First-principles data

crystal & space group & case & functional & remark & net spin on the atom (in its Voronoi cell) [electrons] \\
\hline
diamond cubic Si & Fd-3m & interstitial Ca, charge +1, spin 1/2, about C3v symmetry, nucleus: Si with 4 Si at 2.31 to 2.51 Å and 1 Ca at 2.55 Å, 2.55 Å from the atom with the most spin & r²SCAN on HSE06 geometries & probably depends on the cell's size & 0.021 \\